Calculated properties

Task: estimate the DFT-HSE06 result for Ta2PtAl3 (P63/mmc, #194).
Answer: bulk modulus 193 GPa